{"compound": "Hf₂TiSiO₈", "space_group": "I4̄m2", "method": "HSE06", "remark": "doubtful: it includes the strain energy of another functional's geometry", "energy of mixing from HfSiO4 and HfTiO4 in the I41/amd structure [meV/atom]": 10.37}